We ran r²SCAN on SrPdAgIn (R3m) and found that its interband part of Im ε(ω) at a photon energy of 3 eV is 5.2 and its interband part of Im ε(ω) at a photon energy of 5 eV is 3.8.
When SrLa2In9 (P4/mmm) is calculated with r²SCAN, the PDOS(E_F) of strontium 4d orbitals per eV per atom of Sr is 0.56, the PDOS(E_F) of lanthanum 5d orbitals per eV per atom of La is 0.67, the PDOS(E_F) of lanthanum 4f orbitals per eV per atom of La is 0.14, the PDOS(E_F) of indium 5s orbitals per eV per atom of In is 0.10 and the PDOS(E_F) of indium 5p orbitals per eV per atom of In is 0.36.
When La2Rh2GeSi (No. 99) is calculated with r²SCAN, the electric field gradient V_zz at Si is -0.50 ×10²¹ V/m² and the (V_xx − V_yy)/V_zz at the Si site is 0.00.
We ran r²SCAN on Tl2CeUO6 (No. 225) and found that its highest zero-field quadrupole resonance frequency of the O nuclei is 0.244 MHz.
We ran r²SCAN on Ba3Ca2Au2 (No. 12) and found that its formation enthalpy is -0.49 eV atom⁻¹.
When FrK2Ag3Sb2 (No. 166) is calculated with r2SCAN+rVV10 shifted to the HSE06 gap, the long-wavelength index of refraction is 2.88, the electronic dielectric constant is 8.30, the refractive index n (λ = 589 nm) is 3.91, the long-wavelength birefringence is 0.075, the double refraction for 589 nm light is 0.035 and the direct-transition absorption onset at α = 1 × 10⁴ cm⁻¹ is 1.61 eV.
When SrZnCr(PO4)2 (No. 2) is calculated with r2SCAN+U, the O 2p orbital occupancy per atom is 5.1 and the mean energy of the filled oxygen 2p states measured from the valence band edge is -5.32 eV.
When HfZr9In2 (P4/mmm) is calculated with r²SCAN, the plasma frequency ω_p is 2.78 eV, the root mean square (RMS) electron velocity on the Fermi surface is 2.80 ×10⁵ m/s, the ρλ is 18.6 ×10⁻¹⁶ Ω m², the smallest principal plasma frequency is 2.32 eV, the largest principal plasma frequency is 2.99 eV and the best-axis ρλ is 15.8 ×10⁻¹⁶ Ω m².
When cubic silver tungstate is calculated with r²SCAN, the electron band mass is 0.66 m0.
We ran r²SCAN on BaCa3Pt (No. 221) and found that its intensity reflection coefficient at 450 nm is 48 %, its intensity reflection coefficient at 550 nm is 46 %, its intensity reflection coefficient at 633 nm is 53 % and its intensity reflection coefficient at 650 nm is 54 %.
When Sc4Ir3Zn (No. 166) is calculated with r²SCAN, the ρλ along the worst axis is 19.8 ×10⁻¹⁶ Ω m².
When Sc2IrPtIn4 (Amm2) is calculated with r²SCAN, the PDOS(E_F) of scandium 3d orbitals per eV per atom of Sc is 0.71, the PDOS(E_F) of iridium 5d orbitals per eV per atom of Ir is 0.27, the PDOS(E_F) of platinum 5d orbitals per eV per atom of Pt is 0.13, the PDOS(E_F) of indium 5s orbitals per eV per atom of In is 0.036 and the PDOS(E_F) of indium 5p orbitals per eV per atom of In is 0.29.